Computed values

At the r²SCAN level, Mg4Au2Ge (space group R-3m) shows a spectral extent of optical hyperbolicity of 0.00 eV and an average interband dielectric loss factor ε″ over the 800–2500 nm band of 48.
At the r²SCAN level, Sc4CCl5 (space group C2/m) shows a spectral extent of optical hyperbolicity of 1.14 eV and an average interband dielectric loss factor ε″ over the 800–2500 nm band of 3.6.